{"compound": "bare monoclinic HfO2(-111)", "system": "Si atom (in CH3Cl2Si; bonded to C and 2 Cl, and to O of the surface) of reacted SiMeCl3 (split into CH3Cl2Si (on Hf and O) and Cl (on Hf)), coverage 0.76 per nm²", "method": "PBEsol ΔSCF on r2SCAN+rVV10 geometries", "remark": "its lab check passed, but had no case like this; other products may be lower", "core-level Si 2p3/2 binding energy (from the vacuum level of the adsorbate-free surface, calibrated to one measured line) [eV]": 108.09}
{"compound": "bare β-Si3N4 (0001) surface", "system": "Si atom (bonded to 3 H and Si; 2.5 Å above the adsorbate-free surface's top heavy atom) of intact adsorbed Si2H6, surface concentration Γ = 0.67 nm⁻²", "method": "PBEsol ΔSCF on r2SCAN+rVV10 geometries", "remark": "its lab check passed, but had no case like this; the surface is metastable, as it has a lower form; at best metastable, as a reacted form is lower", "core-level Si 2p3/2 binding energy (from the vacuum level of the adsorbate-free surface, calibrated to one measured line) [eV]": 106.04, "core-level Si 2p3/2 binding-energy shift (relative to the substrate's own line) [eV]": -0.69}